amorphous In-Ga-Zn oxide (In:Ga:Zn = 4:1:1), O atom (bonded to 4 In; 3.76 Å from the defect) at interstitial H (charge -1; as a hydroxyl; nearest metals In at 2.6 Å, In at 2.6 Å, Zn at 2.7 Å, In at 2.8 Å and In at 2.8 Å) | LAK on r²SCAN geometries (remark: such values missed their lab check; a learned potential made the glass; metals trap two of the electrons, and in HSE06 such forms are almost never as stable as charge +1; the sign means little, as η is near 1) | ¹⁷O quadrupolar coupling constant C_Q 1.23 MHz
Si, interstitial oxygen atom adjacent to a nitrogen substitutional (O_{i}–N_{Si}), charge -1, atom: N with 3 Si at 1.78 to 1.84 Å, part of the defect | PBEsol ΔSCF on r²SCAN geometries (remark: such values missed their lab check; one k-point can split like atoms by about 0.3 eV) | N 1s XPS chemical shift vs. N on the Si site (q = -1) -0.03 eV
amorphous InGaZnO4 with a low mass density of 5.53 g cm⁻³, In atom (bonded to 6 O; to 5 O without the defect; 2.75 Å from the defect) at interstitial H (charge -1; as a hydroxyl; nearest metals Zn at 2.4 Å, Ga at 2.4 Å, Ga at 2.5 Å, Ga at 2.6 Å and In at 2.7 Å) | LAK on r²SCAN geometries (remark: such values missed their lab check, which had only other elements; a learned potential made the glass; metals trap two of the electrons, and in HSE06 such forms are almost never as stable as charge +1; includes a lasting rearrangement of the glass) | ¹¹⁵In quadrupolar coupling constant C_Q -210 MHz
neutral He atom interacting with a neutral Kr atom in vacuum, lowest state found, E_int/Vnn, with Vnn the nuclear repulsion energy | scalar-relativistic r²SCAN (remark: this method missed its lab check on noble gases' repulsion below 80 eV) | screening function of the repulsive pair potential at 0.07 Å 0.586 | screening function of the repulsive pair potential at 0.1 Å 0.491 | screening function of the repulsive pair potential at 0.125 Å 0.427 | screening function of the repulsive pair potential at 0.15 Å 0.372 | screening function of the repulsive pair potential at 0.2 Å 0.285 | screening function of the repulsive pair potential at 0.25 Å 0.224
HCOOH adsorbed at the bare (100) facet of MgO, non-dissociative adsorption, θ = 0.71 nm⁻² | r²SCAN+rVV10 (remark: at best metastable, as a reacted form is lower in r2SCAN+rVV10) | distortion energy of the surface on adsorption 0.82 eV | adsorbate distortion energy 1.87 eV | adsorbate-surface interaction energy E_int at the adsorbed geometry -3.32 eV | nonlocal dispersion contribution to the adsorption energy -0.21 eV | change in zero-point energy upon adsorption 0.07 eV | harmonic wavenumber of the highest-frequency adsorbate mode 3763 1/cm
a-InGaZnO (In:Ga:Zn = 5:1:6), O atom (of a hydroxyl; neighbours Zn at 2.12 Å (which has 4 O), Zn at 2.18 Å (4 O), In at 2.22 Å (5 O); H at 0.972 Å; 0.97 Å from the defect) at interstitial H (charge +1; as a hydroxyl; nearest metals Zn at 2.5 Å, Zn at 2.6 Å, In at 2.7 Å, In at 3.0 Å and Zn at 3.3 Å), 1 eV smearing, energy calibration from the experimental ZnO peak position | r²SCAN with a full core hole (remark: such values missed their lab check; a learned potential made the glass) | E_onset (O K-edge, σ = 0.25 Mb) 533.35 eV | center of mass of the O K-edge XAS spectrum between 528 and 548 eV 539.16 eV | O K-edge XANES peak energy (peak 1 of 2) 535.2 eV | photon energy of O K-edge absorption peak 2 of 2 539.5 eV
amorphous SiO2 with 4.1 OH per 100 Å² of surface, reaction O-H* + AlMe2(OiPr) → O-AlMe2* + iPrOH (AlMe2(OiPr) = isopropoxodimethylaluminium) at a full inhibitor layer of acetic acid (bound by AcOH + OH* → C2H3O2* + H2O; 3.4 per nm²), less one molecule per cell,, 10 Pa gas pressure, 1.45 nm² cell | transition-state theory on r²SCAN+rVV10 (remark: not checked against measurements; one patch of a glass that a learned potential made; the slab has a lower form; with estimated vibrations) | log10 of the net rate per site in s⁻¹ at 150 °C, ignoring competing reactions 4.4 | log10 of the net rate per site in s⁻¹ at 250 °C, ignoring competing reactions 4.3 | log10 of the net rate per site in s⁻¹ at 350 °C, ignoring competing reactions 4.2
amorphous-phase HfO2, one Ar atom, diffusion bottleneck of a single cell, in an Hf5O5 ring, centered 1.35 Å from the closest atom of the guest-free glass, closest contact d(Ar–O) = 2.39 Å | r²SCAN+rVV10 (remark: a learned potential made the glass; bonds of the glass change; a lower path may be missing) | jump length across the barrier 1.9 Å | max. net displacement of a matrix atom in the diffusion jump 2.3 Å | ETS − E(shallower site) for that single hop at coarser settings 1.21 eV | migration energy Em for that individual jump from its deeper side, computed with coarser settings 1.27 eV
process BCl2I(g) + e⁻ → BCl2(g) + I⁺(g) + 2e⁻ | CCSD(T)//ωB97X-D3(BJ) (remark: not checked against measurements) | thermodynamic threshold energy at 0 K 13.61 eV
amorphous indium gallium oxide with an atomic In:Ga ratio of 2:1, O atom (bonded to 1 In and 3 Ga; 2.89 Å from the defect) at interstitial H (charge -1; as a hydroxyl; nearest metals Ga at 2.4 Å, In at 2.5 Å, Ga at 2.6 Å, In at 2.6 Å and In at 2.7 Å) | HSE06 on r²SCAN geometries (remark: such values missed their lab check; a learned potential made the glass; metals trap two of the electrons, and in HSE06 such forms are almost never as stable as charge +1) | ¹⁷O quadrupolar coupling constant C_Q 2.65 MHz
Ni(CH2CHCH2)Cp adsorbed on Ni/Si-terminated NiSi(111) precovered with 2.6 Si per nm², surface cell area 1.16 nm² | rev-vdW-DF2 (remark: this method missed its lab check on clean surfaces) | formation energy (against Ni(CH2CHCH2)Cp(g)) -1.70 eV | adsorption energy penalty vs. the clean surface (positive = weaker binding) 0.22 eV
HfO2 on Si(001) with an interfacial SiO2 layer, O atom (bonded to 2 Si at 1.63 to 1.64 Å with an angle of 158°; 2.6 Å from the defect's centre; 0.1 Å into the Si from the Si/SiO2 interface at the channel's upper face) at interstitial H (charge 0; spin moment 1 μB; 0.2 Å into the Si from the Si/SiO2 interface at the channel's upper face) in a stack | HSE06 (remark: one small model of the interface) | ground-state intrinsic atomic orbital charge q_IAO of O -0.90 e
Rh (space group Fm-3m), Li on Rh's site at the intrinsic stacking fault on (111) | r2SCAN (remark: not checked against measurements) | E_seg at the site nearest the fault plane, negative for binding -0.235 eV
amorphous Si3N4 with 4.3 NH2 and 4.3 NH per nm², reaction N-H* + AlHMe2 → N-AlHMe* + CH4 (AlHMe2 = hydridodimethylaluminium), 1.16 nm² cell | r²SCAN+rVV10 (remark: not checked against measurements; its edge-sharing tetrahedra may be unusually reactive; one patch of a glass that a learned potential made; the slab has a lower form) | reaction energy with the products still adsorbed, referenced to the separated reactants -2.17 eV | reaction energy from the separated reactants to the separated products -1.98 eV | ΔE_des (gaseous product) 0.19 eV
4H-SiC (space group P63mc), Cr on Si's site, on the 2b site with 4 C neighbours at a mean 1.89 Å | r2SCAN | QTAIM charge of the Cr atom with the defect in the +2 charge state 1.50 e | QTAIM charge of the Cr atom with the defect in the +1 charge state 1.48 e | QTAIM charge of the Cr atom with the defect in the 0 charge state 1.43 e | QTAIM charge of the Cr atom with the defect in the -1 charge state 1.35 e
the Σ65 (740)[001] symmetric tilt grain boundary in fcc Ir | r2SCAN (remark: this method missed its lab check) | γGB 1.933 J/m^2 | excess volume per unit area 0.40 Å
a-InGaZnO (In:Ga:Zn = 3:1:2), O atom (bonded to 2 In and 2 Zn at 1.89 to 2.64 Å), quenched sample no. 7, free of defects | r2SCAN (remark: such values missed their lab check; a learned potential made the glass; the sign means little, as η is near 1) | ¹⁷O quadrupolar coupling constant C_Q 1.42 MHz | quadrupole asymmetry parameter η 0.98
gaseous ReBr4, name: rhenium tetrabromide | ωB97M-V//ωB97X-D3(BJ) | contribution of rhenium 5d atomic orbitals to the molecular orbital that loses an electron on vertical ionization 55 % | contribution of bromine 4p atomic orbitals to the molecular orbital that loses an electron on vertical ionization 41 % | r_rms of the orbital vacated on vertical ionisation 1.9 Å
gas-phase reaction Zr(MeCp)2Me(OMe) → Zr(MeCp)2(OMe) + Me | r²SCAN-D4//PBE0-D3(BJ) (remark: not checked against measurements) | bond dissociation enthalpy (BDE) at 298 K 229.7 kJ mol⁻¹
Ru(CO)5 adsorbed on the Al-terminated RuAl(100) surface | rev-vdW-DF2 | shortest Ru–Al bond length between adsorbate and surface 2.73 Å | shortest C–Ru bond length between adsorbate and surface 2.04 Å | shortest C–Al bond length between adsorbate and surface 2.19 Å | shortest O–Al bond length between adsorbate and surface 1.97 Å | longest ruthenium-carbon bond length in the adsorbate 2.11 Å | longest carbon-oxygen bond length in the adsorbate 1.45 Å
RuSi (space group Pm-3m), interstitial sulfur atom (S_{i}), lowest-energy site, S coordinated by 2 Si and 4 Ru, relative to gas-phase S2 | r²SCAN+rVV10 on rescaled r²SCAN geometries (remark: not checked against measurements; the small cell strains the interstitial, raising its energy) | E_sol (no ZPE) 6.02 eV | impurity solution energy after r2SCAN zero-point correction 6.07 eV
SiBr3N(CH3)2* dissociation into SiBr2N(CH3)2* and Br* on the Si-terminated C49-TiSi2(021) surface (a < c < b) | rev-vdW-DF2 (remark: not checked against measurements) | reaction energy for separately adsorbed reactants and products -1.31 eV
clean TiN(100), surface Ti atom (bonded to 5 N, and to F of the adsorbate; level with the adsorbate-free surface's top heavy atom; one of 4 alike) beside the adsorbed product of the step MoF6 → MoF5* + F*, adsorbate coverage of 0.86 per nm² | PBEsol ΔSCF on r²SCAN+rVV10 geometries (remark: its lab check passed, but had no case like this; the program warned about the relaxation's electronic state; may be in another magnetic state; its calibration, in a metal, may not carry over; the product may have lower forms; may include a change of magnetic state) | binding energy Eb of the titanium 2p3/2 level with respect to the Fermi energy after calibration to one experimental line 454.66 eV
[Ga(CH3O3S)(H2O)5]²⁺ dissolved in water, octahedral, singlet, ligand bound by 1 sulfuryl O; ligand, in any protonation state: methanesulfonate | B3LYP-D4/C-PCM with 12 explicit outer waters | mean bond length from Ga to the ligand's sulfuryl O 2.002 Å | d_avg(Ga–OH₂) 1.992 Å | number of hydrogen bonds donated to outer-sphere water molecules 9 | hydrogen-bond number NHB (donor: outer waters, acceptor: solute) 1
rhombohedral Bi2Te3 (space group R-3m), As on Bi's site | r²SCAN+rVV10 with HSE06 band edges (remark: this method missed its lab check) | only thermodynamically stable charge state 0.00 e
reaction Co(CH3CH(CH2)CH3)Cl* → CoCl* + CH3CH(CH2)CH3* on Al/Co-terminated CoAl(110) | rev-vdW-DF2 (remark: this method missed its lab check; the program warned about an electronic state) | forward barrier Ea,fwd, referenced to the adsorbed reactant 0.24 eV
hydroxylated monoclinic ZrO2(-111), with 4.5 bridging OH per nm², etch step *Zr + *OH + HCl(g) + H2O(g) → *Zr-Cl + H2O(g) + H2O(g) (HCl turning OH into H2O, with H2O as the proton's relay), 1.33 nm² surface cell | HSE06-D3(BJ)//r²SCAN+rVV10 (remark: not checked against measurements; a better way to the gas may need less; no saddle was found) | overall barrier height with desorption, max(Ej − Ei) for state j after state i 2.24 eV
Ca5Au2 (space group C2/c), structure optimized with r2SCAN, axes chosen so that a > c > b | PBEsol + Boltzmann transport with a constant mean free path (remark: the same calculation in r2SCAN missed its lab check; the mean Hall coefficient's sign depends on the scattering that is assumed) | orientationally averaged weak-field ordinary Hall coefficient at 295 K 1.59 ×10⁻¹⁰ m³/C
Cu (space group Fm-3m), in uniaxial strain normal to (100), lateral lattice held | r2SCAN (remark: past the first instability in r2SCAN) | interatomic distance for the most elongated Cu–Cu neighbor pair under 18% tensile strain 2.763 Å | interatomic distance for the most elongated Cu–Cu neighbor pair under 21% tensile strain 2.805 Å | interatomic distance for the most elongated Cu–Cu neighbor pair under 21.8% tensile strain 2.815 Å | interatomic distance for the most elongated Cu–Cu neighbor pair under 22.5% tensile strain 2.825 Å | interatomic distance for the most elongated Cu–Cu neighbor pair under 24% tensile strain 2.846 Å | interatomic distance for the most elongated Cu–Cu neighbor pair under 27% tensile strain 2.888 Å
RuCl2(CO) on Ru(0001) | r²SCAN+rVV10//rev-vdW-DF2 (remark: the same calculation in rev-vdW-DF2 missed its lab check; some starts fell apart, so it may be short-lived) | formation energy E_f with respect to solid ruthenium and gaseous CH4, H2O, HCl and H2 -0.71 eV
amorphous indium gallium oxide with an atomic In:Ga ratio of 1:5, O atom (bonded to 3 Ga; 3.69 Å from the defect) at interstitial H (charge -1; as H on metal; nearest metals Ga at 1.5 Å, Ga at 2.8 Å, Ga at 3.1 Å, Ga at 3.3 Å and In at 3.4 Å) | r2SCAN (remark: such values missed their lab check; a learned potential made the glass; usually not the lowest form at this charge) | ¹⁷O quadrupolar coupling constant C_Q 5.59 MHz | quadrupole asymmetry parameter η 0.25
the reaction H2* + F* → HF* + H* on Si-terminated Mo3Si(110) | rev-vdW-DF2 (remark: not checked against measurements) | reaction energy for separately adsorbed reactants and products 1.24 eV